DFT results

C$_{26}$H$_{20}$N$_2$O$_4$Te$_4$ (C2/c); DD-PBE0; theoretical band gap: 1.66 eV
LiO$_2$I (C2/c); PBEsol (remark: without LO-TO splitting); highest zone-center phonon frequency: 537 cm⁻¹
ZrCdSi$_2$O$_7$ (C2); r²SCAN; volume: 12.4 Å³ per atom
Sn$_2$Fe$_3$Nb$_2$ (R3m); PBEsol; mean electron effective mass: 0.37 electron masses
Al$_2$GaScO$_6$ (P$\bar{3}$m1); MACE-MPA-0 (machine-learned potential); shear modulus (Hill average): 96.97 GPa; Young's modulus (Hill average): 249.2 GPa; elastic constant C11: 310.4 GPa; elastic constant C12: 156.2 GPa; elastic constant C13: 126.9 GPa; elastic constant C33: 300.4 GPa
In$_4$SnTe$_7$ (P$\bar{3}$m1); HSE06 (remark: doubtful: it includes the strain energy of another functional's geometry); formation energy: -0.33 eV per atom
InTi$_3$O (Cmcm), under an applied pressure of 3 GPa; r²SCAN; longest distance from O to its first shell of neighbours: 2.200 Å; change in volume: -2.055 %
V$_2$ZrSe$_4$Te$_2$ (P3m1); rev-vdW-DF2; formation energy: -0.73 eV per atom
C20H10N2 (P-1), at 2 GPa; PET-OMat-S+D3(BJ) (machine-learned potential) (remark: without LO-TO splitting); highest zone-center phonon frequency: 3189 cm⁻¹
C18H15ClF3NO (P1); rVV10 (remark: doubtful: the cell isn't fully relaxed); volume: 10.0 Å³ per atom
Al$_2$Pt$_2$LaLi (P$\bar{3}$m1); SCAN+rVV10; formation energy: -1.21 eV per atom
TlCs$_2$Cl$_5$ (I4mm), -0.75% strain applied along the [110] axis; PBEsol; hole mass (harmonic mean over directions): 2.007 m_e; energy relative to the unstrained cell: 0.102 meV/atom; uniaxial stress, positive in tension: -0.075 GPa
Cu$_2$Pt$_3$Rh$_2$ (R3m); PET-OMat-S (machine-learned potential); lowest optical phonon at the zone centre (negative if imaginary): 37.12 cm⁻¹
CsKNa2Te2 (Pmma); optB88-vdW (remark: doubtful: it includes the strain energy of another functional's geometry); energy relative to the P4mm order: -2.289 meV/atom
In$_4$Al$_2$Ba$_3$ (C2/m), using the Sr$_3$Al$_2$In$_4$ cell parameters; HSE06; density of states within about 0.2 eV of the Fermi level: 0.351 states/eV per atom
YSc2GaN4 (Cm); r²SCAN; transverse speed of sound in a polycrystal: 4.323 km/s; elastic Debye temperature: 626.4 K
NaPtO6I (P312); PBEsol; hole mass (harmonic mean over directions): 2.986 m_e; shear modulus (Hill average): 32.73 GPa; Young's modulus (Hill average): 83.80 GPa; elastic constant C11: 210.0 GPa; elastic constant C12: 101.0 GPa
Zn$_4$RhY (F$\bar{4}$3m); LDA; formation energy: -0.61 eV per atom
KBrF2 (R-3m); PBEsol; hole mass (harmonic mean over directions): 2.161 m_e; elastic constant C11: 23.68 GPa; elastic constant C12: 12.24 GPa; elastic constant C13: 15.93 GPa; elastic constant C33: 33.94 GPa
GaCoMoC (P6$_3$mc); PET-OMat-S (machine-learned potential) (remark: without LO-TO splitting); highest zone-center phonon frequency: 593 cm⁻¹
tetragonal Ru2Rh2Cu2AlGa (P4mm); PET-OMat-S (machine-learned potential); formation energy: -0.19 eV per atom
Co$_2$Ca$_2$O$_5$ (P4/mmm); MACE-MPA-0 (machine-learned potential) (remark: not the ground state; without LO-TO splitting); highest zone-center phonon frequency: 478 cm⁻¹
TiNbAu8Ag2 (P4/mmm); PET-OMat-S (machine-learned potential); shear modulus (Hill average): 27.66 GPa; Young's modulus (Hill average): 77.42 GPa; elastic constant C11: 163.0 GPa; elastic constant C12: 101.5 GPa; elastic constant C13: 118.1 GPa; elastic constant C33: 153.2 GPa
ordered Zn$_{0.25}$Hg$_{0.75}$Se$_{0.5}$Te$_{0.5}$ (Cmm2); PET-MAD-S 1.6+D3(BJ) (machine-learned potential); lowest optical phonon at the zone centre (negative if imaginary): 16.47 cm⁻¹